Calculated properties

| Formula | Case | Functional | Remark | Result |
|---|---|---|---|---|
| 5-layer stack of InSe in AbbA CaaC AbbA BccB CaaC stacking | site order: bottom to top, uppercase = anion | HSE06 on r2SCAN+rVV10 geometries | not checked against measurements | change in average atomic-site electrostatic potential from layer 1 to layer 2 (numbered from the bottom up) 14.1 mV; change in average atomic-site electrostatic potential from layer 2 to layer 3 (numbered from the bottom up) 1.3 mV; change in average atomic-site electrostatic potential from layer 3 to layer 4 (numbered from the bottom up) -0.3 mV; change in average atomic-site electrostatic potential from layer 4 to layer 5 (numbered from the bottom up) -13.4 mV |
| gaseous RuO2F | name: fluorodioxoruthenium | G0W0@ωB97X-D3(BJ)//ωB97X-D3(BJ) | not checked against measurements | electron binding energy of occupied level 13, numbered downward from the highest with degenerate levels taken together 16.2 eV; electron binding energy of occupied level 14, numbered downward from the highest with degenerate levels taken together 17.1 eV; electron binding energy of occupied level 15, numbered downward from the highest with degenerate levels taken together 17.4 eV; electron binding energy of occupied level 16, numbered downward from the highest with degenerate levels taken together 29.9 eV; electron binding energy of occupied level 17, numbered downward from the highest with degenerate levels taken together 30.5 eV; electron binding energy of occupied level 18, numbered downward from the highest with degenerate levels taken together 36.1 eV |
| a-In–Ga–Zn–O with cation ratio In:Ga:Zn = 10:1:1 | O atom (bonded to 4 In; 3.57 Å from the defect) at an O vacancy (charge +2; the missing O was bonded to 4 In; nearest metals In at 2.2 Å, In at 2.4 Å, In at 2.7 Å, In at 2.8 Å and In at 3.5 Å) | LAK on r2SCAN geometries | such values missed their lab check; a learned potential made the glass | oxygen-17 quadrupolar coupling C_Q -1.07 MHz |
| monoclinic ZrO₂(001) hydroxylated to 7.5 bridged OH groups/nm² | surface Zr atom (bonded to 6 O, and to O of the adsorbate; 1.1 Å below the adsorbate-free surface's top heavy atom) beside the adsorbed product of the step O-Hf(NEtMe)3* + H2O → O-Hf(NEtMe)2(OH)* + HNEtMe (earlier: Hf(NEtMe)4 binds at O-H and loses NEtMe as HNEtMe), coverage = 0.93/nm2 | HSE06 ΔSCF on r2SCAN+rVV10 geometries | its lab check passed, but had no case like this; its calibration, in a metal, may not carry over; the product may have lower forms; less sure for a transition metal in a compound | Zr 3d5/2 BE (vs. E_vac of the adsorbate-free surface, one-point calibration to experiment) 186.59 eV |